crystal & space group & theory & computed band gap [eV] \\
\hline
CuPdVO6 & P4_2nm, tetragonal & DFT-r2SCAN & 0.3 \\